DFT results

Nb₂W₅ in R-3m, no. 166; r²SCAN; maximum ρλ over the transport axes: 10.4 ×10⁻¹⁶ Ω m²
Y3CuSi3 in C2/m; r²SCAN; maximum ρλ over the transport axes: 77.9 ×10⁻¹⁶ Ω m²
NiPd8Al2 in Immm; r²SCAN; maximum ρλ over the transport axes: 20.4 ×10⁻¹⁶ Ω m²
HfTiPd14 in P4/mmm; r²SCAN; maximum ρλ over the transport axes: 14.1 ×10⁻¹⁶ Ω m²
TiMo6 in R-3m; r²SCAN; maximum ρλ over the transport axes: 10.7 ×10⁻¹⁶ Ω m²
ordered ScCd₀.₂Zn₀.₈ in P4/mmm, no. 123; r²SCAN; maximum ρλ over the transport axes: 17.1 ×10⁻¹⁶ Ω m²
MgCo5Al4 in P4/mmm; r²SCAN; maximum ρλ over the transport axes: 31.0 ×10⁻¹⁶ Ω m²
GdZn3 in Cmcm; r²SCAN; maximum ρλ over the transport axes: 15.8 ×10⁻¹⁶ Ω m²; spin polarization of the current: -14 %
SnIr₃Te₅ in P2/m, no. 10; r²SCAN; maximum ρλ over the transport axes: 53.9 ×10⁻¹⁶ Ω m²
Y4PTe2Se in P2/m; r2SCAN+rVV10; maximum ρλ over the transport axes: 45.2 ×10⁻¹⁶ Ω m²
Sb₃As in R-3m, no. 166; r2SCAN+rVV10; maximum ρλ over the transport axes: 10.5 ×10⁻¹⁶ Ω m²
Fe₃Pd₆Pt in P2₁/m, no. 11; r²SCAN; maximum ρλ over the transport axes: 21.2 ×10⁻¹⁶ Ω m²; spin polarization of the current: 80 %